## amorphous SiO2 with 4.1 OH per nm², reaction O-H* + SiMe3(NMe2) → O-SiMe3* + HNMe2 (first ligand exchange), 1.45 nm² cell
rev-vdW-DF2//r2SCAN+rVV10 results
remark: r2SCAN+rVV10 missed its lab check on barriers; a barrierless path may exist; a higher saddle may lie on the way; one patch of a glass that a learned potential made; the saddle covers only a later part of the step; the saddle covers only part of the step
reverse reaction barrier relative to the adsorbed product state: 0.80 eV

## aminated monoclinic HfO2(001) surface carrying 3.8 μ-NH2 and 3.8 μ-OH groups per nm², etch step *Hf + *OH + HF(g) + H2O(g) → *Hf-F + H2O(g) + H2O(g) (HF turning OH into H2O, with H2O as the proton's relay), 1.06 nm² cell
HSE06-D3(BJ)//r2SCAN+rVV10 results
remark: not checked against measurements; a barrierless path may exist; other bonds change too; the path doesn't form the gaseous product; the surface is metastable, as it has a lower form
activation energy of the reverse reaction, measured from the adsorbed products: 0.90 eV

## H-terminated AlN(0001)-(2×2) with N adatoms, reaction GeH4(g) + H* → GeH3* + H2(g) (exchange with a surface group; the molecule's H atom bonds to the surface group's H atom, and the rest of the molecule stays on the surface) at a surface N adatom, 1.00 nm² cell
RPBE//r2SCAN+rVV10 results
remark: not checked against measurements; the product isn't quite the equation's
reverse reaction barrier relative to the adsorbed product state: 0.51 eV

## dimer-reconstructed Ge(100)-(2×1) surface with each dimer atom capped by one Br, etch step (*Ge)2(*GeBr)GeBr + F(g) → (*Ge)2GeBrF + *GeBr• (F• breaking the Ge-Ge dimer bond), 1.28 nm² cell
rev-vdW-DF2//r2SCAN+rVV10 results
remark: r2SCAN+rVV10 missed its lab check on barriers; a barrierless path may exist; any barrier to the etchant's arrival is left out; its electronic state is in doubt; semilocal DFT tends to lower or remove radicals' barriers; the saddle covers only a later part of the step; the saddle covers only part of the step
reverse reaction barrier: 0.05 eV